Calculated properties

In experiments on Sb2Te3 (trigonal, R-3m) at ambient pressure, the density is 6.47 g/cm³. We ran PBE+D3(BJ) on beta-Sb2Te3 (at 2 GPa) and found that its cell parameter a is 14.94 Å, its b is 4.194 Å, its c lattice constant is 9.357 Å, its density is 7.111 g/cm^3 and its mean nearest-neighbor separation is 2.893 Å.
We ran DFT-PBE on a nanosheet of ordered W0.5Mo0.5S2 (-1.5% uniaxial strain in its plane, at right angles to a shortest lattice vector) and found that its cell parameter a is 3.201 Å, its b is 5.445 Å, its mean nearest-neighbor separation is 2.406 Å, its z_max − z_min of the atomic positions is 3.145 Å, its shortest S–neighbor distance in the first coordination shell is 2.402 Å and its longest center-to-vertex distance in the S coordination polyhedron is 2.420 Å.
We ran rev-vdW-DF2 on trigonal GeBi2Sb2Te7 [P-3m1, trigonal] (+1% biaxial strain in the (0001) plane) and found that its cell parameter a is 4.394 Å, its c lattice constant is 23.65 Å, its density is 6.833 g/cm^3, its mean nearest-neighbor separation is 3.071 Å, its shortest Ge–neighbor distance in the first coordination shell is 3.030 Å and its longest center-to-vertex distance in the Ge coordination polyhedron is 3.030 Å.
When monoclinic ordered Ge0.5Si0.5O2 [P2/c, monoclinic] is calculated with DFT-PBE, the cell parameter a is 4.252 Å, the b is 5.248 Å, the c lattice constant is 4.673 Å, the density is 5.247 g/cm^3, the mean nearest-neighbor separation is 1.802 Å and the lattice angle β of the conventional cell is 91.42 degrees.